Calculated properties

[r2SCAN] GeHfPt in Pnma, no. 62: number of electrons in occupied 4p states per Ge atom = 3.1, occupied Ge 4p band centre relative to E_F = -4.31 eV
[r2SCAN] CuSe7SnY3 in P63, no. 173: band gap E_g neglecting spin-orbit coupling (r2SCAN) = 1.37 eV
[r2SCAN] Ga5PdSc3 in P-62m, no. 189: volume-normalised absorption cross-section of a small spherical particle in water over 400–700 nm = 11 μm²/μm³, volume-normalised absorption cross-section of a small spherical particle in water over 700–1350 nm = 4.1 μm²/μm³
[r2SCAN] FeMn2 in C2/c, no. 15: avg. Bader vol. (Mn) = 12.6 Å³, avg. Bader vol. (Fe) = 13.5 Å³
[r²SCAN+rVV10] InSY2 in R3m, no. 160: volume = 25.0 Å³ per atom
[r2SCAN] Ti4Sb3 in I-43d: number of electrons in occupied 3d states per Ti atom = 3.1, occupied Ti 3d band centre relative to E_F = -1.77 eV, number of electrons in occupied 5s states per Sb atom = 1.5, occupied Sb 5s band centre relative to E_F = -10.38 eV, number of electrons in occupied 5p states per Sb atom = 3.8, occupied Sb 5p band centre relative to E_F = -3.75 eV
[r2SCAN] Ag2BaZn3 in P6/mmm, no. 191: unscreened Drude plasma energy = 5.56 eV, lowest unscreened intraband plasma energy over electric-field directions = 4.82 eV, energy of the lowest plasmon mode = 9.32 eV, plasmonic FOM (−Re ε/Im ε) at 633 nm = 0.93, absorptance averaged over the solar spectrum in the opaque limit = 26 %, light transmittance τ_v of a 10 nm layer = 29 %
[r2SCAN] CaPtSc in Pnma, no. 62: real part of the dielectric function at 633 nm = -4.0, imaginary part of the dielectric function at 633 nm = 12
[r2SCAN] AlCa3GaSi2 in Imm2, no. 44: real part of the dielectric function at 633 nm = 13, imaginary part of the dielectric function at 633 nm = 14
[r2SCAN] Hf3N6NbSc2 in C2/m, no. 12: plasma frequency = 4.48 eV, Fermi velocity v_F (rms) = 5.99 ×10⁵ m/s, interconnect figure of merit ρλ = 15.6 ×10⁻¹⁶ Ω m², lowest free-carrier plasma energy = 3.29 eV, maximum plasma energy ħω_p = 5.75 eV, ρλ product along the best axis = 10.0 ×10⁻¹⁶ Ω m²
[r2SCAN] Ag2F8Pd in P21/c, no. 14: avg. Bader vol. (Ag) = 15.0 Å³, avg. Bader vol. (Pd) = 10.4 Å³, avg. Bader vol. (F) = 12.5 Å³
[r2SCAN] C2CoN7Sr6 in P21212, no. 18: electron effective mass along the a axis = 0.89 m₀, electron effective mass along the b axis = 1.2 m₀, effective mass of electrons along the crystallographic c axis = 1.3 m₀
[r2SCAN] bismuth phosphate (BiPO4) in I41/amd, no. 141: in-plane (ab) electron effective mass = 1.1 m₀, effective mass of electrons along the crystallographic c axis = 1.0 m₀
[r²SCAN+U+rVV10] AgBr13Mo6 in P-1, no. 2: number of electrons in occupied 4d states per Ag atom = 9.9, centre of gravity of the occupied Ag 4d states with respect to the top of the valence band = -2.08 eV, number of electrons in occupied 4d states per Mo atom = 5.0, centre of gravity of the occupied Mo 4d states with respect to the top of the valence band = -2.53 eV, number of electrons in occupied 4p states per Br atom = 5.3, centre of gravity of the occupied Br 4p states with respect to the top of the valence band = -3.06 eV
[r2SCAN] YScIrZn in F-43m: unscreened Drude plasma energy = 5.01 eV, energy of the lowest plasmon mode = 13.63 eV, absorptance averaged over the solar spectrum in the opaque limit = 45 %, light transmittance τ_v of a 10 nm layer = 46 %, avg. Im ε_inter for λ from 800 to 2500 nm = 29
[r2SCAN] Hf2ON2 in P1: energy above the hull (EAH) = 2 meV/atom, cohesive energy = 7.49 eV per atom, ρ = 10.49 g/cc, ΔE_f with SOC = -2.462 eV per atom